First-principles data

Q: What does r2SCAN+rVV10 give for a Ga atom (in CH3Ga; bonded to C, and to 3 Ru of the surface) of reacted GaMe3 (split into CH3Ga (on Ru) and 2 × CH3 (on Ru)) on pristine ruthenium (0001) substrate (adsorbate coverage of 0.99 per nm²) (remark: other products may be lower)?
A: The r(Ga-C) is 1.95 Å, the closest Ga–Ru contact distance to the surface is 2.52 Å, the longest adsorbate–surface Ga–Ru bond is 2.57 Å and the vertical offset Δz from the highest non-H atom of the pre-adsorption surface is 2.0 Å.